First-principles data

We ran HSE06-D3(BJ)//r2SCAN+rVV10 on the etch step (*O)2SiF2 + COF2(g) → (*O)SiF3 + *OCOF (COF2 breaking the Si-O back bond; once the site has reacted with 1 HF) on amorphous SiO2 with 4.1 OH per nm² (at the Si that starts bonded to F at 1.57, F at 1.58, O at 1.59 and O at 1.61 Å, whose 1.61 Å bond breaks, 1.45 nm² cell) (remark: one patch of a glass that a learned potential made; one site of one small amorphous model; the surface is metastable, as it has a lower form) and found that its computed band gap of the thin slab before the reaction step, including surface states is 7.41 eV, its E_HOMO (slab, before reaction, vs. vacuum) is -8.98 eV, its energy of the lowest unoccupied state of the initial slab, referenced to vacuum is -1.57 eV, its computed gap between the highest occupied and lowest unoccupied levels of the thin slab at the TS, including surface states is 7.23 eV and its computed HOMO–LUMO gap of the thin slab with the reaction products adsorbed, including surface states is 7.32 eV.